DFT results

the gas-phase oxidative addition MoCp(CO)(NO) + H2 → MoH2Cp(CO)(NO) was studied in ωB97X-V, where its q_Hirshfeld(Mo) in the first reactant equals 0.43 e. the bimolecular gas-phase addition step N2H4 + MoO2F2 → MoO(NH2NH)(OH)F2 was studied in ωB97X-D3(BJ), where its q_Hirshfeld(Mo) in the first reactant equals 1.10 e, its second reactant's reacting H–N bond length equals 1.02 Å and its Mayer bond index for the H-N bond that reacts in the second reactant equals 0.99.